Task: estimate the r2SCANh result for In₂ZrF₆ (P-3m1, No. 164).
Answer: theoretical minimum direct band gap 4.537 eV